{"formula": "bare Mo(110)", "case": "inhibitor layer of trimethoxy(phenyl)silane (bound by SiPh(OMe)3 → SiC9H13O3* + ½ H2), 1.54 nm² cell", "xc": "rev-vdW-DF2//r²SCAN+rVV10", "remark": "r2SCAN+rVV10 missed its lab check on layers' densities and losses", "saturation uptake per unit area, until sites run out or further molecules gain over 2.0 eV less than the first [molecules per nm²]": 1.3}
{"formula": "interstitial O in amorphous In-Zn-O with an In/Zn atomic ratio of 1/1", "case": "at a site where it rests at charge 0 as a peroxide ion, with O bonded to Zn at 1.97 Å, In at 2.33 Å, In at 2.40 Å, and O bonded to In at 2.17 Å, Zn at 2.35 Å, In at 2.38 Å", "xc": "r2SCAN", "remark": "a learned potential made the glass; not checked against measurements, and a related check on crystals missed; a single hole may be bound too weakly; one site in one model", "(0/−) thermodynamic transition level below the conduction band edge [eV]": 0.28, "(−/2−) thermodynamic transition level below the conduction band edge [eV]": 0.41, "(0/−) thermodynamic transition level above the valence band edge [eV]": 0.63, "(−/2−) thermodynamic transition level above the valence band edge [eV]": 0.50}
{"formula": "methylated a-SiO2 (SiOCH model) with 2.8 Si-CH3 and 1.4 OH per nm²", "case": "reaction C-H* + RuO4 → C-(RuO4·H)* at a full inhibitor layer of butanoic acid (bound by nPrCOOH + OH* → C4H7O2* + H2O; 0.7 per nm²), 1.45 nm² supercell", "xc": "HSE06-D3(BJ)//r²SCAN+rVV10", "remark": "not checked against measurements; one patch of a glass that a learned potential made; the slab may have a lower form", "TS energy relative to separated reactants [eV]": 0.68, "activation barrier relative to the adsorbed state [eV]": 1.16, "shift of the transition-state energy by the inhibitor, inhibited less uninhibited surface, each at its best site [eV]": 0.09, "reaction energy from the separated reactants to the adsorbed products [eV]": -1.70}
{"formula": "amorphous In-Ga oxide (In:Ga = 1:1)", "case": "O atom (bonded to 2 In and 1 Ga; 2.82 Å from the defect) at an O vacancy holding two H (charge 0; as two H on metals; the missing O was bonded to 2 In and 1 Ga; nearest metals Ga at 1.9 Å, In at 2.1 Å, In at 2.2 Å, Ga at 3.6 Å and In at 3.7 Å)", "xc": "HSE06 on r²SCAN geometries", "remark": "such values missed their lab check; a learned potential made the glass", "nuclear quadrupole coupling constant C_Q of ¹⁷O [MHz]": 4.96}
{"formula": "zinc-blende SiGe", "sg": "F-43m", "case": "interstitial F next to interstitial O, an ordered alloy, charge -1, atom: F with 1 Si at 1.78 Å, part of the defect", "xc": "PBEsol ΔSCF on r²SCAN geometries", "remark": "such values missed their lab check, which had only other elements; one k-point can split like atoms by about 0.3 eV", "F 1s core-level shift with respect to the fluorine interstitial in the -1 charge state [eV]": 0.34}
{"formula": "second transition state (TS2) in the mechanism by which HF cleaves the W–O bond of WO2(OH)-OWO2OH (a cluster representing WO3) in water", "case": "3 further explicit waters, etchant at 1 mol/L, a path on which the metal first binds the new group; at this point: W-O breaks", "xc": "ωB97M-V/SMD//B3LYP-D4", "W–O(leaving group) Wiberg bond index": 0.04, "IAO atomic charge at the W centre [e]": 2.13, "IAO atomic charge on the departing O atom [e]": -0.73}
{"formula": "gas-phase dissociative ionization e⁻ + GaMe2(nPr) → GaMe2 + nPr⁺ (rearranged) + 2 e⁻", "xc": "ωB97M-V//ωB97X-D3(BJ)", "remark": "not checked against measurements", "0 K thermochemical threshold energy [eV]": 10.14}
{"formula": "the fcc Ir(111) / fcc Al(111) junction", "case": "listed from the bottom up, strained by up to 1.9%, close-packed rows parallel", "xc": "r2SCAN", "remark": "an idealized interface", "areal Bader charge density of the bottom Ir [e/nm²]": -18.8, "electrons lost per unit area by the upper Al (Bader analysis, negative if gained) [e/nm²]": 18.8}
{"formula": "rock-salt magnesium oxide", "case": "(Vac_Mg–Vac_Mg) defect complex, charge -2, spin 1, about D2h symmetry, nucleus: Mg with 6 O at 2.04 to 2.16 Å, 2.11 Å from the atom with the most spin, mean of 4 alike", "xc": "DD-PBE0 on HSE06 geometries", "remark": "the isotropic part lacks core polarization", "isotropic part of the ²⁵Mg hyperfine tensor [MHz]": 1.11, "b(²⁵Mg) = (A∥ − a)/2 [MHz]": -0.16}
{"formula": "Pca2₁ HfO2 with 6.25% Ce on the cation sites", "case": "uniform switching with polar-spacer interchange, (111) film, ε_biax = +2%, one quasirandom Hf30Ce2O64 cell", "xc": "r²SCAN+rVV10", "remark": "this method missed its lab check; another path to the same state is lower; real films switch at far lower fields", "E_c,int from the path's maximum slope, forward direction [MV/cm]": 13.7, "intrinsic coercive field from the maximum slope of the switching path, backward [MV/cm]": 13.6}
{"formula": "beta-silicon carbide", "case": "interstitial He (He_i) diffusion, path: the lowest for long-range travel, charge 0", "xc": "r2SCAN", "remark": "not checked against measurements", "E_m [eV]": 1.56, "ΔV_m (> 0 if the migration barrier rises under compression) [Å³]": 1.8, "slope of migration energy vs. tensile biaxial strain in the (001) plane [meV/%]": -35, "smallest signed change in migration barrier per unit tensile strain over all orientations, uniaxial stress along [110] [meV/%]": -60, "highest change in migration barrier per unit tensile strain over all orientations, uniaxial stress along [110] [meV/%]": 23}
{"formula": "the aqueous cleavage of the Si-C bond of Si(OH)3-CH2OH (a cluster model of a low-k film, as made or after a plasma) by OH⁻", "case": "3 further explicit waters, etchant at 1 mol/L, associative path", "xc": "DLPNO-CCSD(T)/CBS//B3LYP-D4 plus ωB97M-V/SMD solvation", "remark": "this method missed its lab check", "relative Gibbs energy of the pre-reactive complex (25 °C, separated reactants as zero) [kJ mol⁻¹]": -8.5, "Gibbs energy of activation Δ‡G for TS1 measured from the isolated reactants (formation of the Si-O bond, 25 °C) [kJ mol⁻¹]": 40.3, "ΔG(INT) vs. separated reactants (adduct, 25 °C) [kJ mol⁻¹]": 7.0, "ΔG_TS2 relative to the free reactants (Si-C breaking with H transfer, T = 25 °C) [kJ mol⁻¹]": 105.0, "Gibbs free energy of the product complex relative to the separated reactants at 25 °C [kJ mol⁻¹]": -125.4}
{"formula": "SiMe2Cl2 adsorbed on Ru(0001), with a quarter layer of O in hcp hollows (2×2)", "case": "adsorbed without dissociation, 0.99/nm²", "xc": "r²SCAN+rVV10", "remark": "at best metastable, as a reacted form is lower in r2SCAN+rVV10", "shortest bond length between an Cl atom of the adsorbate and an Ru atom of the surface [Å]": 2.56, "maximum change in Si–Cl bond length upon adsorption [Å]": 0.073}
{"formula": "amorphous phase of In-Ga-Zn-O with 1:3:2 cation stoichiometry", "case": "H atom (neighbours Zn at 1.76 Å (which has 3 O), In at 1.83 Å (5 O); nearest O at 2.40 and 2.57 Å) at interstitial H (charge -1; as H on metal; nearest metals Zn at 1.8 Å, In at 1.8 Å, Ga at 2.6 Å, Zn at 2.9 Å and Zn at 3.0 Å)", "xc": "LAK on r²SCAN geometries", "remark": "such values missed their lab check, which had only other elements; a learned potential made the glass; usually not the lowest form at this charge", "quadrupolar coupling C_Q(²H) [MHz]": 0.058, "EFG tensor asymmetry": 0.20}
{"formula": "clean Si(001)-2×1, calculated in a cell of four dimers", "case": "reaction SiHCl3(g) → SiHCl2* + Cl* (dissociative adsorption; the two halves go to the two atoms of one dimer) at whichever two nearby dimer atoms give the lowest path (bare Si and bare Si), 1.18 nm² cell", "xc": "transition-state theory on r²SCAN+rVV10", "remark": "this method missed its lab check on barriers", "lg(k/s⁻¹), adsorbed state → TS, at 800 °C": 11.2, "lg(k/s⁻¹), adsorbed state → TS, at 1000 °C": 11.3}
{"formula": "bare Cu(111)", "case": "surface Cu atom (bonded to 9 Cu, and to 2 F of the adsorbate; 0.1 Å above the adsorbate-free surface's top heavy atom) beside reacted F2 (split into 2 × F (on Cu)), coverage 1.14 per nm²", "xc": "RPBE ΔSCF on r²SCAN+rVV10 geometries", "remark": "its lab check passed, but had no case like this; other products may be lower", "Cu 2p3/2 core-level binding energy relative to E_F (calibrated against one experimental peak) [eV]": 932.17, "Cu 2p3/2 relative binding energy (substrate line set to zero) [eV]": -0.64}
{"formula": "orthorhombic Pca2₁ ZrO2", "case": "coherently strained (101) film, -2% biaxial, single ferroelectric domain, 1-axis long, 3-axis parallel to the fluorite-referenced polarization", "xc": "r²SCAN+rVV10", "remark": "not checked against measurements", "piezoelectric stress coefficient e33 [C/m²]": -2.02, "piezoelectric stress coefficient e31 [C/m²]": -1.48, "piezoelectric stress coefficient e32 [C/m²]": -2.36, "piezoelectric stress coefficient e15 [C/m²]": -0.24, "piezoelectric stress coefficient e24 [C/m²]": 0.70}
{"formula": "germanium (100)-(2×1) surface with one OH group and one hydrogen atom per dimer and the groups lined up on one side of the row", "case": "band of the umbrella of CH3 bonded to C (mixed with the wag of CH2 bonded to C and N; 3 modes per cell) at the reacting site after the step O-H* + Hf(NEtMe)4 → O-Hf(NEtMe)3* + HNEtMe, cell area 1.3 nm²", "xc": "PBEsol", "remark": "not checked against measurements; the product may have lower forms", "absolute IR intensity A per cell (E-field perpendicular to the surface) [km/mol]": 7.7}
{"formula": "α-gallium nitride", "case": "Mo_i defect, μ_tot(q = +4) = 2 μB, μ_tot(q = +3) = 3 μB, q = +4 in a metastable atomic configuration", "xc": "r2SCAN", "remark": "one charge would lose its carrier to a band; such barriers missed their lab check, and real ones can be far lower", "ΔE_b for e⁻ capture (Marcus), initial charge state +4 [eV]": 1.03, "classical hole capture barrier at charge +3 from the configuration coordinate diagram [eV]": 0.23, "hole capture barrier from Marcus theory (initial charge state +3) [eV]": 0.22}
{"formula": "ferroelectric lithium niobate", "case": "In_Li defect", "xc": "HSE06", "E_ZPL (hole capture, initial charge +1) [eV]": 4.53, "relaxation energy E_rel (hole capture, initial charge +1) [eV]": 0.58, "mean energy of the phonons coupled to hole capture by a centre of charge +1 [meV]": 81, "lower-bound Huang-Rhys factor for capture of a hole by the defect with charge +1": 7.2, "classical NMP hole-capture barrier (initial charge state +1) [eV]": 6.69, "luminescence peak if a centre of charge +1 captures a hole radiatively [eV]": 3.94}
{"formula": "amorphous In-Ga-Zn oxide (In:Ga:Zn = 3:1:1)", "case": "Zn atom (neighbours O at 1.93, 2.08, 2.12 and 2.12 Å; H at 1.78 Å; nearest metal In at 3.08 Å; 1.78 Å from the defect) at an O vacancy holding two H (charge 0; as two H on metals; the missing O was bonded to 2 In and 2 Zn; nearest metals Zn at 1.9 Å, In at 2.2 Å, Zn at 2.5 Å, In at 2.5 Å and Zn at 3.0 Å)", "xc": "r2SCAN", "remark": "not checked against measurements; a learned potential made the glass; with the core hole its sign may differ", "initial-state contribution to the Zn 1s binding energy shift from the average over Zn atoms in the defect-free film [eV]": 0.68, "initial-state chemical shift of the Zn 1s XPS binding energy from the same atom's defect-free value [eV]": 0.54}
{"formula": "β-Si3N4(0001) with 6.0 × 10¹⁴ cm⁻² OH and 6.0 × 10¹⁴ cm⁻² NH", "case": "bis(acetylacetonato)dicarbonylruthenium adsorbed, 10 Pa gas pressure, 1.50 nm² cell", "xc": "transition-state theory on optB88-vdW//r²SCAN+rVV10", "remark": "not checked against measurements; the slab has a lower form", "common logarithm of the fraction of sites occupied by the intact molecule at equilibrium at 250 °C, disregarding reactions": -6.2}
{"formula": "fluorinated monoclinic HfO2(-111) with a surface F density of 18.3 × 10¹⁴ cm⁻²", "case": "surface Hf atom (bonded to 3 O and 4 F, and to F of the adsorbate; 2.2 Å below the adsorbate-free surface's top heavy atom) beside reacted F2 (split into 2 × F (on Hf)), adsorbed at a surface density of 0.76 × 10¹⁴ per cm²", "xc": "PBEsol ΔSCF on r²SCAN+rVV10 geometries", "remark": "its lab check passed, but had no case like this; the surface is metastable, as it has a lower form; other products may be lower; less sure for a transition metal in a compound", "Hf 4f7/2 relative binding energy (substrate line set to zero) [eV]": 1.15}
{"formula": "bare Pd(110) slab", "case": "recoil ejection of Pd from the surface, kick along the outward normal to the Pd atom, which has 7 Pd-Pd bonds to the surface and is outermost, 0.86 nm² cell at 0 K", "xc": "r²SCAN+rVV10 on r²SCAN geometries", "remark": "the same calculation in r2SCAN missed its lab check on differences between elements' cohesive energies; r2SCAN probably overstates the slab's magnetism", "vertical dissociation energy for removing a neutral palladium atom at fixed geometry [eV]": 4.93}